When ZrCoIn in P-62m is calculated with r2SCAN, the ω_p is 1.95 eV, the v_F,rms is 2.00 ×10⁵ m/s, the resistivity–mean free path product (ρλ) is 29.1 ×10⁻¹⁶ Ω m², the lowest Drude plasma frequency is 1.63 eV, the max. plasma freq. is 2.47 eV and the best-axis ρλ is 20.2 ×10⁻¹⁶ Ω m². When Cs3CmF6 in P21/c is calculated with r2SCAN, the ΔE_f is -3.44 eV atom⁻¹. When TlNpSn2Cl8 in P-1 is calculated with r2SCAN+U, the ΔE_f is -1.54 eV atom⁻¹. When CrFe2Ir in I-4m2 is calculated with r2SCAN, the C11 is 231 GPa, the C12 is 162 GPa, the C13 is 135 GPa, the C33 is 274 GPa, the C44 is 107 GPa and the C66 is 131 GPa.